Calculated properties

amorphous MoO3 with 4.1 OH per nm² (a model of molybdenum's native oxide), carrying the product of O-H* + MoO2Br2 → O-MoO2Br* + HBr, reaction MoO2Br* + H2 → MoHOBr(OH)*, 1.46 nm² cell | r2SCAN+rVV10 (remark: not checked against measurements; one patch of a glass that a learned potential made; the precursor's own reaction is doubtful; the reference surface relaxed to a lower form) | energy change of reaction from isolated reactants to adsorbed products: 0.31 eV
disordered RuO2 layer on Ru(0001), with 3.8 OH per nm² (a model of ruthenium's native oxide), reaction Ru(EtCp)2 → C14H17Ru* + H* (by C-H scission; Ru(EtCp)2 = bis(ethylcyclopentadienyl)ruthenium) at a full inhibitor layer of (dimethylamino)trimethylsilane (bound by SiMe3(NMe2) + H* → SiC3H9* + C2H7N; 2.5 per nm²), 1.57 nm² cell, gas at 10 Pa | transition-state theory on optB88-vdW//r2SCAN+rVV10 (remark: not checked against measurements; a product has no bond to the surface, and might desorb; from a constrained structure, not a true saddle; its electronic state is in doubt; one patch of a glass that a learned potential made; the product can fall back, so it assumes a further step that takes 1 s; with estimated vibrations) | lg(r_net / s⁻¹) per site, competing pathways excluded, T = 150 °C: -30.7 | lg(r_net / s⁻¹) per site, competing pathways excluded, T = 250 °C: -27.6 | lg(r_net / s⁻¹) per site, competing pathways excluded, T = 350 °C: -25.5
amorphous HfO₂ surface with an OH density of 6.7 nm⁻², reaction O-H* + HfCp(NMe2)3 → O-Hf(C5H5)(NMe2)2* + HNMe2 (HfCp(NMe2)3 = (cyclopentadienyl)tris(dimethylamido)hafnium) at a full inhibitor layer of trimethoxy(phenyl)silane (bound by SiPh(OMe)3 + H* → SiC8H11O2* + CH4O; 2.5 per nm²), in-plane cell area 1.19 nm², pressure of the gas 10 Pa | transition-state theory on rev-vdW-DF2//r2SCAN+rVV10 (remark: not checked against measurements; a structure isn't fully relaxed; from a constrained structure, not a true saddle; one patch of a glass that a learned potential made; with estimated vibrations) | log k (base 10, k in s⁻¹) for the surface reaction from the adsorbed state at 250 °C: -51.2
amorphous Ta₂O₅ (4.7 OH per nm²) that has undergone O-H* + MoO₂Br₂ → O-MoO₂Br* + HBr, reaction MoO2Br* + H2 → MoHO2* + HBr, in-plane cell area 1.27 nm², pressure of the gas 10 Pa | transition-state theory on ωB97M-V//r2SCAN+rVV10 (remark: not checked against measurements; one patch of a glass that a learned potential made; the adsorbed and transition states count from slightly different forms of the surface; the precursor's own reaction is doubtful; the slab has a lower form) | lg(r_net / s⁻¹) per site, competing pathways excluded, T = 150 °C: -16.7 | lg(r_net / s⁻¹) per site, competing pathways excluded, T = 250 °C: -13.0 | lg(r_net / s⁻¹) per site, competing pathways excluded, T = 350 °C: -10.5 | lg(r_net / s⁻¹) per site, competing pathways excluded, T = 450 °C: -8.7